Calculated properties

With hybrid DFT (HSE06), we obtain for Nb2CoRuAl (C2/c, no. 15) a density of states within about 0.4 eV of the Fermi energy of 0.505 states/eV per atom and a mixing energy relative to Nb2Co2Al and Nb2Ru2Al in the Immm structure of -15.69 meV atom⁻¹.
With HSE12s, we obtain for Pt2Ni2Cu2Al9 (P3m1, no. 156) a density of states within about 0.4 eV of the Fermi energy of 0.167 states/eV per atom.
Calculations on a V(La)[0] center (12-fold site) in La3Al4Si6 (P-3m1, no. 164) (52-atom cell) with r²SCAN+SOC yield a density of states within about 0.4 eV of the Fermi energy of 0.303 states/eV per atom.
With N12, we obtain for ZrTi3Nb2Sb2 (I4mm, no. 107) a density of states within about 0.4 eV of the Fermi energy of 0.785 states/eV per atom and a mixing energy relative to Ti2NbSb and Zr2NbSb in the P4/mmm structure of 25.84 meV atom⁻¹.
With optPBE-vdW, we obtain for a C(O) center (site 3 of 4) in BaNb7O9 (P4/mmm, no. 123) (11.1% C) a density of states within about 0.4 eV of the Fermi energy of 0.324 states/eV per atom.
With DFT (LDA), we obtain for a P(N) center (site 3 of 5) in Hf3Nb4C2N5 (P1, no. 1) (1 in 10) (remark: doubtful: the cells may differ in a second way, such as a distortion that only some of them made, so their differences needn't come from the stated change) a density of states within about 0.4 eV of the Fermi energy of 0.303 states/eV per atom.
Calculations on Ga4N3As (Pm) with DFT (r2SCAN) yield a density of states within about 0.4 eV of the Fermi energy of 0.041 states/eV per atom.
With DFT (PBEsol), we obtain for a Fe(Co)[0] center in LaFeCoB2 (I-4m2, no. 119) (25-atom cell) a density of states within about 0.4 eV of the Fermi energy of 0.742 states/eV per atom.